Computed values

Q: What does r²SCAN give for Al$_3$BS$_6$ (P6$_3$, No. 173)?
A: The reflectivity at 58.4 nm (TDDFT) is 7.7 %, the reflectivity at 30.4 nm (TDDFT) is 0.19 %, the TD-DFT optical penetration depth δ$_p$ at λ = 58.4 nm is 22.4 nm and the TD-DFT optical penetration depth δ$_p$ at λ = 30.4 nm is 333.8 nm.

Task: estimate the LDA result for chalcopyrite BeSiN$_2$.
Answer: reflectivity at 58.4 nm (TDDFT) 42.6 %, reflectivity at 30.4 nm (TDDFT) 1.15 %, TD-DFT optical penetration depth δ$_p$ at λ = 58.4 nm 6.4 nm and TD-DFT optical penetration depth δ$_p$ at λ = 30.4 nm 27.9 nm

Task: estimate the r²SCAN result for W$_5$B$_4$C$_3$ (P$\bar{6}$m2, No. 187).
Answer: reflectivity at 58.4 nm (TDDFT) 45.8 %, reflectivity at 30.4 nm (TDDFT) 0.55 %, TD-DFT optical penetration depth δ$_p$ at λ = 58.4 nm 5.2 nm and TD-DFT optical penetration depth δ$_p$ at λ = 30.4 nm 18.7 nm

Q: What does r²SCAN give for BeB$_6$C (C2/m, No. 12)?
A: The reflectivity at 58.4 nm (TDDFT) is 39.5 %, the reflectivity at 30.4 nm (TDDFT) is 1.22 %, the TD-DFT optical penetration depth δ$_p$ at λ = 58.4 nm is 6.9 nm and the TD-DFT optical penetration depth δ$_p$ at λ = 30.4 nm is 51.2 nm.